DFT results

InGaZnO4 quenched into the amorphous state at 3 K ps⁻¹, O atom (of a hydroxyl; neighbours Zn at 1.97 Å (which has 4 O), In at 2.12 Å (6 O); H at 0.971 Å; 0.97 Å from the defect) at interstitial H (charge +1; as a hydroxyl; nearest metals Zn at 2.4 Å, In at 2.7 Å, Zn at 2.9 Å, Ga at 3.0 Å and Zn at 3.0 Å) by HSE06 on r²SCAN geometries (remark: such values missed their lab check; a learned potential made the glass; includes a lasting rearrangement of the glass; the sign means little, as η is near 1) => C_Q(¹⁷O) 6.80 MHz, quadrupolar asymmetry parameter ηQ 0.85
loss of one H atom from adsorbed CH3CCH to the Ru(10-11) surface, leaving CH3CC* and H* by rev-vdW-DF2 => dTS(C-H), breaking bond 1.48 Å, magnitude of the imaginary frequency at the transition state in the rigid-slab approximation 805 cm^-1, Q_ads^TS (Bader, net) -0.60 e, E_ZPE(TS) − E_ZPE(IS) -0.14 eV
OH adsorbed on dried amorphous SiO2, with strained, exposed Si and 1.4 free OH per nm², adsorbed as the whole molecule, 0.69 per square nanometre by r²SCAN+rVV10 (remark: one small patch, and a learned potential made the glass; the surface is metastable, as it has a lower form) => shortest bond from adsorbate O to surface Si 1.63 Å, largest change in oxygen-hydrogen bond length on adsorption -0.015 Å
diamond cubic Si (Fd-3m) by r²SCAN + Boltzmann transport (3- and 4-phonon and isotope scattering) (remark: only informally compared with measurements) => lattice contribution to the thermal conductivity at 200 K 296 W/m-K, lattice contribution to the thermal conductivity at 300 K 165 W/m-K, lattice contribution to the thermal conductivity at 400 K 114 W/m-K, lattice contribution to the thermal conductivity at 600 K 69.4 W/m-K; vs measured: thermal conductivity = 148 W/(m K) (diamond, 300 K)
amorphous HfO2 with 6.7 OH per nm², carrying the product of O-H* + RuO4 → O-RuO3(OH)*, reaction RuO3(OH)* + H2 → RuHO2(OH)2*, 1.19 nm² slab cell, gas phase at 10 Pa by transition-state theory on rev-vdW-DF2//r²SCAN+rVV10 (remark: not checked against measurements; its electronic state is in doubt; one patch of a glass that a learned potential made; other bonds change too; the product can fall back, so it assumes a further step that takes 1 s; with estimated vibrations) => common logarithm of the net per-site reaction rate in s⁻¹ at 150 °C, competition from other reactions ignored -18.6, common logarithm of the net per-site reaction rate in s⁻¹ at 250 °C, competition from other reactions ignored -14.5, common logarithm of the net per-site reaction rate in s⁻¹ at 350 °C, competition from other reactions ignored -11.7, common logarithm of the net per-site reaction rate in s⁻¹ at 450 °C, competition from other reactions ignored -10.3